DFT results

| crystal | system | method | remark | result |
|---|---|---|---|---|
| decomposition of adsorbed IrO(CH2CHCHCH2) to adsorbed IrO and adsorbed CH2CHCHCH2 on the Ir(100) surface | - | harmonic transition-state theory on optB88-vdW//rev-vdW-DF2 | the same calculation in rev-vdW-DF2 missed its lab check on barriers; the surface itself rearranges; only an estimate, as no saddle converged | log10 of the forward rate coefficient in s⁻¹ at 200 °C 1.6; log10 of the forward rate coefficient in s⁻¹ at 300 °C 3.5; log10 of the forward rate coefficient in s⁻¹ at 400 °C 4.7; log10 of the reverse rate constant in s⁻¹ at 300 °C, per site at unit coverages -6.3 |
| reaction Si3H8* → SiH3SiH2* + SiH3* on Si-terminated CoSi2(111) precovered with 0.7 iPr-dad per nm² | 1.49 nm² cell, iPr-dad: 1,4-diisopropyl-1,4-diazabutadiene | harmonic transition-state theory on optB88-vdW//rev-vdW-DF2 | the same calculation in rev-vdW-DF2 missed its lab check on clean surfaces' barriers | log10 of the forward rate coefficient in s⁻¹ at 200 °C 2.0; log10 of the forward rate coefficient in s⁻¹ at 300 °C 3.7; log10 of the forward rate coefficient in s⁻¹ at 400 °C 4.9; log10 of the reverse rate constant in s⁻¹ at 300 °C, per site at unit coverages -6.8; log10 of the probability of reaction per impinging gas molecule at 300 °C, provided the layer does not block it -6.0 |
| dissociation of adsorbed CCCHC(O)CO into adsorbed CCCHC(C)O and O on Rh(100) | - | harmonic transition-state theory on RPBE//rev-vdW-DF2 | - | log10 of the forward rate coefficient in s⁻¹ at 200 °C 0.7; log10 of the forward rate coefficient in s⁻¹ at 300 °C 2.8; log10 of the forward rate coefficient in s⁻¹ at 400 °C 4.3; log10 of the reverse rate constant in s⁻¹ at 300 °C, per site at unit coverages 3.9 |
| reaction RuO(chd)* → Ru(chd)* + O* on Ru(0001) | chd: 1,3-cyclohexadiene | harmonic transition-state theory on rev-vdW-DF2 | this method missed its lab check on barriers; an adsorbate's ring lies on the surface, and has nearly left its metal; the barrier may be far too high, as the path may not begin at the reactant's lowest pose | log10 of the forward rate coefficient in s⁻¹ at 200 °C 7.6; log10 of the forward rate coefficient in s⁻¹ at 300 °C 8.7; log10 of the forward rate coefficient in s⁻¹ at 400 °C 9.5 |
| reaction Ru(tmm)(CO)3* → Ru(CH2C(CH)CH2)(CO)3* + H* on Al-terminated RuAl(100) precovered with 22.3 Ru per nm² | 1.61 nm² cell, tmm: trimethylenemethane | harmonic transition-state theory on rev-vdW-DF2 | this method missed its lab check on clean surfaces' barriers; an adsorbed state may be short-lived; it may split as it lands; the program warned about an electronic state; the search may have missed a lower arrangement of the layer; may be too fast, as any rise to the separated fragments isn't counted | log10 of the forward rate coefficient in s⁻¹ at 200 °C 9.8; log10 of the forward rate coefficient in s⁻¹ at 300 °C 10.4; log10 of the forward rate coefficient in s⁻¹ at 400 °C 10.8 |
| MoO2Cl2* dissociation to MoO2Cl* + Cl* on CO/Mo(110) with 7.1 CO species/nm² | 1.12 nm² cell | harmonic transition-state theory on optB88-vdW//rev-vdW-DF2 | the same calculation in rev-vdW-DF2 missed its lab check on clean surfaces' barriers; it may split as it lands; may be too fast, as any rise to the separated fragments isn't counted | log10 of the forward rate coefficient in s⁻¹ at 200 °C 11.6; log10 of the forward rate coefficient in s⁻¹ at 300 °C 11.8; log10 of the forward rate coefficient in s⁻¹ at 400 °C 11.9 |
| SiBrI3(ads) → SiI3(ads) + Br(ads) on hexagonal MoSi2(10-11) (Si termination) | - | harmonic transition-state theory on optB88-vdW//rev-vdW-DF2 | the same calculation in rev-vdW-DF2 missed its lab check on barriers | log10 of the forward rate coefficient in s⁻¹ at 200 °C 5.1; log10 of the forward rate coefficient in s⁻¹ at 300 °C 6.4; log10 of the forward rate coefficient in s⁻¹ at 400 °C 7.3; base-10 logarithm of the reactive sticking coefficient at 300 °C -4.1 |
| splitting of CHCN* into CH* and CN* on the (010) face of NiSi terminated by nickel and silicon (b the shortest axis, c the longest) | - | harmonic transition-state theory on r2SCAN+rVV10//rev-vdW-DF2 | the same calculation in rev-vdW-DF2 missed its lab check on barriers | log10 of the forward rate coefficient in s⁻¹ at 200 °C 1.5; log10 of the forward rate coefficient in s⁻¹ at 300 °C 3.4; log10 of the forward rate coefficient in s⁻¹ at 400 °C 4.8; log10 of the reverse rate constant in s⁻¹ at 300 °C, per site at unit coverages 1.1 |
| splitting of chemisorbed CHNH into adsorbed HCN and a hydrogen adatom on Al-terminated NiAl(100) | - | harmonic transition-state theory on RPBE//rev-vdW-DF2 | - | log10 of the forward rate coefficient in s⁻¹ at 200 °C -6.3; log10 of the forward rate coefficient in s⁻¹ at 300 °C -2.7; log10 of the forward rate coefficient in s⁻¹ at 400 °C -0.3; log10 of the reverse rate constant in s⁻¹ at 300 °C, per site at unit coverages 0.0 |